Calculated properties

When the reaction O-H* + Ru(tmm)(CO)3 → O-Ru(CO)3(tmm·H)* (Ru(tmm)(CO)3 = tricarbonyl(trimethylenemethane)ruthenium) at a full inhibitor layer of (dimethylamino)trimethylsilane (bound by SiMe3(NMe2) → SiC3H9* + C2H6N*; 0.7 per nm²) on amorphous SiO2 dried to 1.4 free OH per nm², with strained Si atoms exposed (1.45 nm² surface unit cell, gas-phase pressure of 10 Pa) is calculated with transition-state theory on rev-vdW-DF2//r2SCAN+rVV10 (remark: not checked against measurements; one patch of a glass that a learned potential made; the product can fall back, so it assumes a further step that takes 1 s; the slab has a lower form; with estimated vibrations), the log10 of the net rate per site in s⁻¹ at 150 °C, ignoring competing reactions is -7.5, the log10 of the net rate per site in s⁻¹ at 250 °C, ignoring competing reactions is -8.4 and the log10 of the net rate per site in s⁻¹ at 350 °C, ignoring competing reactions is -9.2.
When the reaction MoH(C5H5)2* + H2 → MoH2(C5H5)* + CpH on TiN(111), with a full layer of O in the places of the next N, and H on one O in three, carrying the product of O-H* + MoCp2H2 → O-MoH(C5H5)2* + H2 (0.93 nm² surface unit cell, gas-phase pressure of 10 Pa) is calculated with transition-state theory on optB88-vdW//r2SCAN+rVV10 (remark: not checked against measurements; from a constrained structure, not a true saddle; the precursor's own reaction is doubtful; the reference surface relaxed to a lower form; with estimated vibrations), the log10 of the net rate per site in s⁻¹ at 150 °C, ignoring competing reactions is -12.0, the log10 of the net rate per site in s⁻¹ at 250 °C, ignoring competing reactions is -9.2, the log10 of the net rate per site in s⁻¹ at 350 °C, ignoring competing reactions is -7.2 and the log10 of the net rate per site in s⁻¹ at 450 °C, ignoring competing reactions is -5.8.
We ran transition-state theory on rev-vdW-DF2//r2SCAN+rVV10 on the reaction [C4H9S]* + Si(OH)(OtBu)3 → OH* + [C4H9S]Si(OtBu)3 (Si(OH)(OtBu)3 = tris(tert-butoxy)(hydroxy)silane) at a full inhibitor layer of butanethiol (bound by BuSH → C4H9S* + ½ H2; 6.1 per nm²), less one molecule per cell, on pristine W(110) (1.48 nm² surface unit cell, gas-phase pressure of 10 Pa) (remark: not checked against measurements; a surface atom is drawn up, over an unknown barrier; an inhibitor lifts off the surface, over an unknown barrier; from a constrained structure, not a true saddle; the final products' energy is unknown; the reference layer relaxed to a lower form; with estimated vibrations) and found that its log10 of the net rate per site in s⁻¹ at 150 °C, ignoring competing reactions is -106.7, its log10 of the net rate per site in s⁻¹ at 250 °C, ignoring competing reactions is -87.2 and its log10 of the net rate per site in s⁻¹ at 350 °C, ignoring competing reactions is -73.9.
When the reaction Ru(chd)(CO)2* + H2 → Ru(chd)(CO)(H2)* + CO on Ru(chd)(CO)2*-decorated amorphous HfO2 (6.7 OH per nm²), made by Ru(chd)(CO)3 → Ru(chd)(CO)2* + CO (1.19 nm² surface unit cell, gas-phase pressure of 10 Pa) is calculated with transition-state theory on r2SCAN+rVV10 (remark: not checked against measurements; one patch of a glass that a learned potential made; with estimated vibrations), the log10 of the net rate per site in s⁻¹ at 150 °C, ignoring competing reactions is -14.5, the log10 of the net rate per site in s⁻¹ at 250 °C, ignoring competing reactions is -11.1, the log10 of the net rate per site in s⁻¹ at 350 °C, ignoring competing reactions is -8.8 and the log10 of the net rate per site in s⁻¹ at 450 °C, ignoring competing reactions is -7.1.
When the reaction [C4H9S]* + MoO2(acac)2 → acac* + [C4H9S]MoO2(acac) (MoO2(acac)2 = bis(acetylacetonato)dioxomolybdenum) at a full inhibitor layer of butanethiol (bound by BuSH → C4H9S* + ½ H2; 5.9 per nm²), less one molecule per cell, on bare Mo(110) (1.54 nm² cell, gas at 10 Pa) is calculated with transition-state theory on rev-vdW-DF2//r2SCAN+rVV10 (remark: not checked against measurements; from a constrained structure, not a true saddle; the separated products may be too high; the top may be a constrained point on the way into the layer; with estimated vibrations), the log10 of the net rate per site in s⁻¹ at 150 °C, ignoring competing reactions is -35.3, the log10 of the net rate per site in s⁻¹ at 250 °C, ignoring competing reactions is -29.1 and the log10 of the net rate per site in s⁻¹ at 350 °C, ignoring competing reactions is -24.8.
We ran transition-state theory on r2SCAN+rVV10 on the reaction Co(iPr-amd)2 → C16H33CoN4* + H* (by C-H scission; Co(iPr-amd)2 = bis(N,N'-diisopropylacetamidinato)cobalt) on pristine Cu(111) (1.48 nm² surface unit cell, gas-phase pressure of 10 Pa) (remark: this method missed its lab check on sticking probabilities; a lower, reacted state exists; assumes that the H is carried off; the adsorbed molecule has a nearly broken bond) and found that its log10 of the net rate per site in s⁻¹ at 150 °C, ignoring competing reactions is 3.9, its log10 of the net rate per site in s⁻¹ at 250 °C, ignoring competing reactions is 4.1, its log10 of the net rate per site in s⁻¹ at 350 °C, ignoring competing reactions is 3.9 and its log10 of the net rate per site in s⁻¹ at 450 °C, ignoring competing reactions is 3.1.
We ran transition-state theory on HSE06-D3(BJ)//r2SCAN+rVV10 on the reaction Ru(tmm)(CO)3 → Ru(tmm)(CO)2* + CO (Ru(tmm)(CO)3 = tricarbonyl(trimethylenemethane)ruthenium) at a full inhibitor layer of octylphosphonic acid (bound by OctPO3H2 + NH2* → PC8H18O3* + NH3; 4.3 per nm²), less one molecule per cell, on a-Si3N4 surface bearing 4.3 NH2 groups and 4.3 NH groups per nm² (1.16 nm² surface unit cell, gas-phase pressure of 10 Pa) (remark: not checked against measurements; a lower path may exist; a structure isn't fully relaxed; energies may be too low, as the slab itself rearranged; from a constrained structure, not a true saddle; its edge-sharing tetrahedra may be unusually reactive; one patch of a glass that a learned potential made; the final products' energy is unknown; the reference layer relaxed to a lower form; the slab has a lower form; with estimated vibrations) and found that its log10 of the net rate per site in s⁻¹ at 150 °C, ignoring competing reactions is -75.7, its log10 of the net rate per site in s⁻¹ at 250 °C, ignoring competing reactions is -61.2 and its log10 of the net rate per site in s⁻¹ at 350 °C, ignoring competing reactions is -51.4.
We ran transition-state theory on r2SCAN+rVV10 on the reaction [C4H9O3P]H* + Ru(EtCp)2 → [C4H9O3P]Ru(EtCp)* + EtCpH (Ru(EtCp)2 = bis(ethylcyclopentadienyl)ruthenium) at a full inhibitor layer of butylphosphonic acid (bound by BuPO3H2 → PC4H10O3* + H*; 2.8 per nm²) on OH-covered wurtzite CoO(0001) (5.7 bridging OH/nm²) as a model for the native oxide on Co (1.40 nm² surface unit cell, gas-phase pressure of 10 Pa) (remark: not checked against measurements; an unconfirmed saddle; the product can fall back, so it assumes a further step that takes 1 s; the separated products may be too high; with estimated vibrations) and found that its log10 of the net rate per site in s⁻¹ at 150 °C, ignoring competing reactions is -18.3, its log10 of the net rate per site in s⁻¹ at 250 °C, ignoring competing reactions is -14.4 and its log10 of the net rate per site in s⁻¹ at 350 °C, ignoring competing reactions is -11.4.
We ran transition-state theory on HSE06-D3(BJ)//r2SCAN+rVV10 on the reaction O-[C5H13O2Si]* + MoO2Cl2 → O-MoO2Cl* + [C5H13O2Si]Cl at a full inhibitor layer of trimethoxy(propyl)silane (bound by Si(nPr)(OMe)3 + H* → SiC5H13O2* + CH4O; 2.0 per nm²) on amorphous WO3 with 4.1 OH per nm² (a model of tungsten's native oxide) (1.46 nm² cell, gas at 10 Pa) (remark: not checked against measurements; an unconfirmed saddle; one patch of a glass that a learned potential made; the separated products may be too high; with estimated vibrations) and found that its log10 of the net rate per site in s⁻¹ at 250 °C, ignoring competing reactions is -11.3, its log10 of the net rate per site in s⁻¹ at 400 °C, ignoring competing reactions is -8.9 and its log10 of the net rate per site in s⁻¹ at 550 °C, ignoring competing reactions is -7.4.
When the reaction O-H* + HfCl4 → O-HfCl3* + HCl at a full inhibitor layer of acetic acid (bound by AcOH + OH* → C2H3O2* + H2O; 4.5 per nm²), less one molecule per cell, on monoclinic ZrO2(-111), hydroxylated (4.5 bridging OH per nm²) (1.33 nm² surface unit cell, gas-phase pressure of 10 Pa) is calculated with transition-state theory on optB88-vdW//r2SCAN+rVV10 (remark: not checked against measurements; with estimated vibrations), the log10 of the net rate per site in s⁻¹ at 150 °C, ignoring competing reactions is 3.5, the log10 of the net rate per site in s⁻¹ at 250 °C, ignoring competing reactions is 4.1 and the log10 of the net rate per site in s⁻¹ at 350 °C, ignoring competing reactions is 4.1.
We ran transition-state theory on rev-vdW-DF2//r2SCAN+rVV10 on the reaction Hf(NMe2)4 → C8H23HfN4* + H* (by C-H scission; Hf(NMe2)4 = tetrakis(dimethylamido)hafnium) at a full inhibitor layer of butylphosphonic acid (bound by BuPO3H2 → PC4H10O3* + ½ H2; 5.4 per nm²), less one molecule per cell, on bare Co(0001) (1.47 nm² cell, gas at 10 Pa) (remark: not checked against measurements; from a constrained structure, not a true saddle; the final products' energy is unknown; with estimated vibrations) and found that its log10 of the net rate per site in s⁻¹ at 150 °C, ignoring competing reactions is -52.1, its log10 of the net rate per site in s⁻¹ at 250 °C, ignoring competing reactions is -43.2 and its log10 of the net rate per site in s⁻¹ at 350 °C, ignoring competing reactions is -37.1.
When the reaction SiH2(NEt2)2 → C8H21N2Si* + H* (by C-H scission; SiH2(NEt2)2 = bis(diethylamino)silane) at a full inhibitor layer of butanethiol (bound by BuSH → C4H9S* + ½ H2; 5.7 per nm²), less one molecule per cell, on pristine Ru(0001) (1.57 nm² surface unit cell, gas-phase pressure of 10 Pa) is calculated with transition-state theory on r2SCAN+rVV10 (remark: not checked against measurements; an unconfirmed saddle; assumes that the H is carried off; with estimated vibrations), the log10 of the net rate per site in s⁻¹ at 150 °C, ignoring competing reactions is -9.3, the log10 of the net rate per site in s⁻¹ at 250 °C, ignoring competing reactions is -8.2 and the log10 of the net rate per site in s⁻¹ at 350 °C, ignoring competing reactions is -7.4.